[HSE06 + a hydrogenic model with r2SCAN's band mass] GeSi3 (P-4m2), B on Ge's site, an ordered alloy (remark: this method missed its lab check): (0/−) CTL above the VBM = 0.03 eV, (0/−) CTL below the CBM = 0.90 eV
[DFT (r2SCAN)] monoclinic ZrO2, Ge_Zr, spin magnetic moments of 1 and 0 μB in charge states -1 and -2, respectively (remark: one charge is never the lowest (negative U); this method missed its lab check): (−/2−) CTL above the VBM = 2.83 eV, (−/2−) CTL below the CBM = 1.32 eV
[DD-RSH-CAM] wurtzite BeO, Si_O (remark: the host's gap may be too wide): (+/0) CTL above the VBM = 6.28 eV, (+/0) CTL below the CBM = 5.40 eV, (0/−) CTL above the VBM = 7.16 eV, (0/−) CTL below the CBM = 4.51 eV, (−/2−) CTL above the VBM = 7.98 eV, (−/2−) CTL below the CBM = 3.70 eV
[DFT (r2SCAN)] 2H-AlN, C_N-Ge_Al associate, ground-state configuration in each charge state (remark: not checked against measurements): (0/2−) CTL above the VBM = 4.78 eV, dε(0/-2)/dP, referenced to the VBM = 26 meV/GPa, pressure dependence of the (0/-2) level depth below EC, d(EC − ET)/dP = 17 meV/GPa
[DFT (r2SCAN)] diamond cubic Si, Mg_Si, spin magnetic moments of 3 and 2 μB in charge states +1 and 0, respectively (remark: the spin is unsure; one charge would lose its carrier to a band; this method missed its lab check): (+/0) CTL above the VBM = 0.00 eV, (+/0) CTL below the CBM = 0.77 eV [experiment: Si (Fd-3m): defect level below the conduction band = 107.5 meV (for Mg, donor, optical ionisation energy), defect level below the conduction band = 0.25 eV (for Mg, donor)]
[HISS] wurtzite ZnO (No. 186), N_O, spin magnetic moments of 1 and 0 μB in charge states 0 and -1, respectively (remark: this level is far from its measurements; this method missed its lab check): (0/−) CTL above the VBM = 1.99 eV, (0/−) CTL below the CBM = 1.47 eV [experiment: ZnO (P63mc): defect level above the valence band = 1.45 eV (single crystal, for N, deep acceptor, N on O site, charge transition level, excitation photoluminescence), defect level above the valence band = 1.46 eV (for N, deep acceptor, (0/-1) transition, N on O site, photoluminescence)]
[hybrid DFT (HSE06)] single O adatom on a freestanding 1T-HfS2 monolayer (remark: the same atoms are lower as another defect; one charge is never the lowest in HSE06 (negative U); such values missed their lab check): (2+/+) CTL above the VBM = 0.27 eV, (2+/+) CTL below the CBM = 1.91 eV, charge-state transition energy E(+2/+1) on the absolute vacuum scale = -6.79 eV, (+/0) CTL above the VBM = 0.03 eV, (+/0) CTL below the CBM = 2.15 eV, charge-state transition energy E(+1/0) on the absolute vacuum scale = -7.03 eV
[hybrid DFT (HSE06)] N-doped amorphous In-Zn-O (one N_O, In:Zn = 1:5), O site originally coordinated by four Zn atoms at 1.94, 1.94, 2.03 and 2.14 Å (remark: a learned potential made the glass; not checked against measurements, and a related check on crystals missed; one site in one model): (+/−) CTL above the VBM = 1.35 eV
[hybrid DFT (HSE06)] zinc-blende ZnSe (No. 216), Sb_Zn (remark: the host's gap may be too narrow): (2+/+) CTL above the VBM = 0.38 eV, (2+/+) CTL below the CBM = 2.04 eV, (+/0) CTL above the VBM = 1.85 eV, (+/0) CTL below the CBM = 0.57 eV
[r2SCAN with HSE06 band edges] α-Al2O3 (R-3c), Ga on Al's site (remark: the host's gap may be too narrow): (0/2−) CTL above the VBM = 7.59 eV, (0/2−) CTL below the CBM = 0.52 eV
[hybrid DFT (HSE06)] interstitial O in amorphous In-Ga-Zn oxide (In:Ga:Zn = 1:4:1), at a site where it rests at charge 0 as a peroxide ion, with O bonded to In at 2.17 Å, In at 2.23 Å, and O bonded to Ga at 1.93 Å, Ga at 2.02 Å (remark: a learned potential made the glass; not checked against measurements, and a related check on crystals missed; one site in one model): (0/2−) CTL above the VBM = 1.76 eV
[hybrid DFT (HSE06)] substitutional In on the Sn site in freestanding 1T-SnS2 monolayer (remark: the defect holds the carrier little better than the perfect sheet does; the same atoms are lower as another defect; such values missed their lab check): (2+/+) CTL above the VBM = -0.21 eV, (2+/+) CTL below the CBM = 2.73 eV, charge-state transition energy E(+2/+1) on the absolute vacuum scale = -7.65 eV
[DD-RSH-CAM + a hydrogenic model with r2SCAN's band mass] wurtzite InN (P63mc), interstitial H (remark: an unsure finite-size correction; this method missed its lab check): (+/0) CTL above the VBM = 0.68 eV, (+/0) CTL below the CBM = 0.00 eV
[rev-vdW-DF2] single fluorine atom adsorbed on a suspended InSe monolayer (remark: the same atoms are lower as another defect; such values missed their lab check): (+/0) CTL above the VBM = 0.99 eV, (+/0) CTL below the CBM = 0.47 eV, charge-state transition energy E(+1/0) on the absolute vacuum scale = -5.17 eV, (0/−) CTL above the VBM = 0.90 eV, (0/−) CTL below the CBM = 0.56 eV, charge-state transition energy E(0/-1) on the absolute vacuum scale = -5.26 eV
[G0W0@r2SCAN + r2SCAN relaxation energies] zinc-blende CdS (No. 216), Sb_Cd (remark: a charge may not be stable; an unsure finite-size correction; not converged with the cell's size; not checked against measurements): (3+/2+) CTL above the VBM = 0.39 eV
[G0W0@r2SCAN + r2SCAN relaxation energies] YAG (Y3Al5O12) (Ia-3d), C on Y's site (remark: an unsure finite-size correction; the carriers may be the host's own; a charge may not be stable; the host's gap may be too narrow; not converged with the cell's size; not checked against measurements): (2−/3−) CTL above the VBM = 6.54 eV
[DD-r2SCAN] HfO2 (Pca21), Ta on Hf's site, in its lowest form at each charge (remark: not checked against measurements): (0/−) CTL above the VBM = 5.55 eV, dε(0/-1)/dP, referenced to the VBM = 23 meV/GPa, pressure dependence of the (0/-1) level depth below EC, d(EC − ET)/dP = -11 meV/GPa
[r2SCAN+rVV10+SOC] C interstitial within a freestanding 2H-WS2 monolayer (remark: the same atoms are lower as another defect; one charge is never the lowest in HSE06 (negative U); such values missed their lab check): (2+/+) CTL above the VBM = -0.06 eV, (2+/+) CTL below the CBM = 1.77 eV, charge-state transition energy E(+2/+1) on the absolute vacuum scale = -5.78 eV, (+/0) CTL above the VBM = -0.37 eV, (+/0) CTL below the CBM = 2.08 eV, charge-state transition energy E(+1/0) on the absolute vacuum scale = -6.10 eV
[r2SCAN+rVV10+SOC] single Cl adatom on a freestanding 1T-ZrSe2 monolayer (remark: a shallow level, mostly set by the cell's size; depends on the cell's size; one charge is never the lowest in HSE06 (negative U); such values missed their lab check): (0/−) CTL above the VBM = 0.15 eV, (0/−) CTL below the CBM = 0.54 eV, charge-state transition energy E(0/-1) on the absolute vacuum scale = -5.68 eV
[r2SCAN+rVV10 with HSE06 band edges] Ge4Se3S (No. 2), F_i, chemically ordered alloy (remark: a lower state may be missing): (+/−) CTL above the VBM = 0.83 eV, (+/−) CTL below the CBM = 0.63 eV
[G0W0@r2SCAN + r2SCAN relaxation energies] c-BN, Zn_i (remark: a lower state may be missing; the guest may have taken a host atom's site; the host's gap may be too narrow; not converged with the cell's size; not checked against measurements): (2+/0) CTL above the VBM = 3.43 eV
[hybrid DFT (HSE06)] beta-Ga2O3, As_i (remark: a lower state may be missing; the host's gap may be too narrow; this method missed its lab check): (3+/+) CTL above the VBM = 2.90 eV, (3+/+) CTL below the CBM = 1.32 eV, (+/−) CTL above the VBM = 3.44 eV, (+/−) CTL below the CBM = 0.78 eV
[r2SCAN+rVV10+SOC] an adatom of Br on free-standing monolayer 2H-WSe2 (remark: such values missed their lab check): (+/0) CTL above the VBM = -0.57 eV, (+/0) CTL below the CBM = 1.98 eV, charge-state transition energy E(+1/0) on the absolute vacuum scale = -5.66 eV, (0/−) CTL above the VBM = 0.49 eV, (0/−) CTL below the CBM = 0.93 eV, charge-state transition energy E(0/-1) on the absolute vacuum scale = -4.60 eV
[DD-RSH-CAM] ScAl7N8 (No. 8), Ti_i, chemically ordered alloy (remark: a lower state may be missing; less sure for a partly filled d or f shell; a charge may not be stable; this method missed its lab check): (0/3−) CTL above the VBM = 5.74 eV, (0/3−) CTL below the CBM = 0.27 eV